DFT results

amorphous InGaZnO4 of low density (5.53 g/cm³), O atom (neighbours Ga at 1.87 Å (which has 4 O), Ga at 1.91 Å (4 O), Ga at 2.01 Å (4 O); 2.73 Å from the defect) at an O vacancy with one H 2.6 Å away (charge 0; as H on metal; the missing O was bonded to 1 Ga and 3 Zn; the metals nearest to the vacant site are Ga at 2.0 Å, Zn at 2.3 Å, Zn at 2.6 Å, Zn at 2.8 Å and Zn at 3.3 Å) | HSE06 on r2SCAN geometries (remark: not checked against measurements; a learned potential made the glass; the structure isn't a minimum in HSE06; it may ionize in a larger cell; this form is never the stable one in HSE06) | isotropic ¹⁷O hyperfine coupling: -86.8 MHz | principal ¹⁷O hyperfine value (smallest in size): -80.2 MHz | principal ¹⁷O hyperfine value (middle in size): -80.4 MHz | principal ¹⁷O hyperfine value (largest in size): -99.7 MHz